* NiCaAs [P-6m2, no. 187]: DFT (r2SCAN) bulk modulus B 82 GPa
* AuCuPd [I4mm, no. 107]: DFT (r2SCAN) bulk modulus B 168 GPa